DFT results

1. Tl<sub>2</sub>AcPuS<sub>4</sub> [P2/m]: r²SCAN+rVV10 formation energy from the elements -1.60 eV atom⁻¹
2. NiAlSi [R-3m]: r2SCAN formation energy from the elements -0.47 eV atom⁻¹
3. Li4ZnMnO6 [C2]: r²SCAN+U formation energy from the elements -1.82 eV atom⁻¹
4. CaNi4Bi12 [Im-3]: r²SCAN+rVV10 formation energy from the elements -0.10 eV atom⁻¹
5. CaSn<sub>2</sub>S<sub>3</sub> [I4/mmm]: r2SCAN formation energy from the elements -1.07 eV atom⁻¹
6. KPuSe4 [P4/nbm]: r²SCAN+rVV10 formation energy from the elements -1.25 eV atom⁻¹
7. PaH2I2 [R-3m]: r²SCAN+rVV10 formation energy from the elements -0.87 eV atom⁻¹
8. C<sub>8</sub>H<sub>16</sub>CaO<sub>9</sub>P<sub>2</sub> [C2/c]: r²SCAN+rVV10 formation energy from the elements -0.98 eV atom⁻¹
9. CaMn<sub>2</sub>O<sub>4</sub> [P2<sub>1</sub>/m]: r²SCAN+U formation energy from the elements -2.43 eV atom⁻¹
10. SrNiIrP<sub>2</sub> [I-4m2]: r2SCAN formation energy from the elements -0.86 eV atom⁻¹
11. Ba<sub>2</sub>SrGa<sub>2</sub>As<sub>4</sub> [C2/m]: r²SCAN+rVV10 formation energy from the elements -1.06 eV atom⁻¹
12. IrIn<sub>2</sub>SnBr [P4/mmm]: r²SCAN+rVV10 formation energy from the elements -0.50 eV atom⁻¹
13. Ti4AuZn [P4/mmm]: r2SCAN formation energy from the elements -0.28 eV atom⁻¹
14. C10H14S2 [C2/c]: r²SCAN+rVV10 formation energy from the elements -0.07 eV atom⁻¹
15. RbCuCoCl<sub>5</sub> [P1]: r²SCAN+U+rVV10 formation energy from the elements -1.21 eV atom⁻¹
16. InPuO<sub>4</sub>(OH)<sub>2</sub> [P-1]: r2SCAN formation energy from the elements -1.78 eV atom⁻¹
17. NiRhIr<sub>4</sub> [P4/mmm]: r2SCAN formation energy from the elements 0.01 eV atom⁻¹
18. MnRhPtGa [I-4m2]: r2SCAN formation energy from the elements -0.71 eV atom⁻¹
19. CaAg<sub>2</sub>Al<sub>2</sub> [P4/nmm]: r2SCAN formation energy from the elements -0.25 eV atom⁻¹
20. PdAl<sub>2</sub> [I4/mmm]: r2SCAN formation energy from the elements -0.59 eV atom⁻¹
21. La<sub>2</sub>RhCu<sub>3</sub>As<sub>4</sub> [P-4m2]: r2SCAN formation energy from the elements -0.79 eV atom⁻¹
22. TiNi<sub>14</sub>Sb [P4/mmm]: r2SCAN formation energy from the elements -0.09 eV atom⁻¹
23. Pt<sub>2</sub>Ga [Pnma]: r2SCAN formation energy from the elements -0.58 eV atom⁻¹
24. La<sub>2</sub>VIr<sub>3</sub>Ge<sub>4</sub> [P-4m2]: r2SCAN formation energy from the elements -0.78 eV atom⁻¹